RhPt₂Zn in No. 166, (101̄0)-oriented surface, slab thickness = 7.9 Å by HSE06 (remark: doubtful) → work function φ 4.86 eV
MoPt₄ in No. 87, (100)-oriented surface, slab thickness = 12.4 Å by PBEsol → work function φ 5.35 eV
Ag₈Cu in No. 162, (0001)-oriented surface, slab thickness = 20.8 Å by LDA → work function φ 4.81 eV
TaNiSi in R-3m, (11-20) surface, 5.8 Å film by PBEsol → work function φ 4.44 eV
CaIr₂B₂ in No. 70, (010)-oriented surface, slab thickness = 6.9 Å by rMS-RPBEl → work function φ 4.19 eV
MgScRhPd, (110)-oriented slab, ~11 Å thick, outermost Mg replaced by Cd by HISS → work function φ 4.07 eV
YCo4Sn2Ge4 in I-42m, (001) surface, 12.5 Å film by LDA → work function φ 4.98 eV
CoPdSi in No. 129, (100)-oriented surface, slab thickness = 10.5 Å by BEEF-vdW → work function φ 4.87 eV
Sr₄Ag in No. 87, (001)-oriented surface, slab thickness = 8.1 Å by PBEsol → work function φ 2.65 eV
Nb₂PdAl₃ in No. 194, (101̄0)-oriented surface, slab thickness = 13.5 Å by mTASK → work function φ 3.65 eV
MgScCuZn in F-43m, (110) surface, 6.8 Å film by r²SCAN → work function φ 3.87 eV
Sr2CaAu in Pnma, (001) surface, 10.7 Å film by HSE06 → work function φ 2.54 eV
NbMoS₃Se in No. 6, 2D sheet, 4-layer by HSE03 (remark: doubtful) → work function φ 6.06 eV
Sc5Bi4Se, (001) film, about 15 Å thick (on the ordered crystal's own axes), with Sb for the outermost Bi by HSE06 (remark: doubtful) → work function φ 3.77 eV
Mn₂Al₃Si₂ in No. 8, (010)-oriented surface, slab thickness = 7.5 Å by r²SCAN (remark: doubtful) → work function φ 4.29 eV
HfAuN in I4/mmm, (100) surface, 5.8 Å film by PBEsol (remark: doubtful) → work function φ 4.00 eV
CoNi2Au3Sn6 in C2/m, (100) surface, 19.0 Å film by PBEsol → work function φ 4.64 eV
TaNb₂W₈ in No. 12, (001)-oriented surface, slab thickness = 20.6 Å by HSE06 → work function φ 3.76 eV
Zr₂WVC₄, (112̄0)-oriented slab, ~8 Å thick by HSE12s → work function φ 3.56 eV
HfTaB₄ in No. 191, (112̄0)-oriented surface, slab thickness = 6.2 Å by rMS-RPBEl → work function φ 4.51 eV
SrZnSn₂ in No. 11, (110)-oriented surface, slab thickness = 9.8 Å by r²SCAN (remark: doubtful: the cells may differ in a second way, such as a distortion that only some of them made, so their differences needn't come from the stated change) → work function φ 3.63 eV
Ti₆Ni₂N in No. 12, (110)-oriented surface, slab thickness = 11.4 Å by HISS → work function φ 3.47 eV
Ag3Cu4 in I4/mmm, (100) surface, 4.2 Å film by HSE12s (remark: doubtful) → work function φ 4.04 eV
PdNi₂Al₃ in No. 123, (101)-oriented surface, slab thickness = 13.8 Å by optB86b-vdW → work function φ 4.55 eV
Sn₃Te in No. 123, (110)-oriented surface, slab thickness = 9.2 Å by v2-sregTM → work function φ 4.01 eV
YScGa, (100)-oriented slab, thickness: approx. 8 Å, indexing: ordered cell, substitution: Cd for outermost Ga by HSEsol → work function φ 3.68 eV
TaMoS₄ in No. 51, 2D sheet, 3-layer by HSE06+D3(BJ) → work function φ 6.21 eV
Sc₄Rh₂AuCu in No. 166, (101̄0)-oriented surface, slab thickness = 6.6 Å by HISS → work function φ 3.40 eV
Ti3Sn in Cmcm, (010) surface, 5.2 Å film by rev-vdW-DF2 → work function φ 4.31 eV
Mg₃Zr₂ in No. 166, (0001)-oriented surface, slab thickness = 12.9 Å by r²SCAN → work function φ 3.94 eV
ordered W₀.₅Mo₀.₅Pt₂, (110)-oriented slab, ~8 Å thick by PBEsol → work function φ 5.10 eV
ScAu2AgGa2 in P-3m1, (11-20) surface, 6.7 Å film by r2SCAN+SOC → work function φ 4.61 eV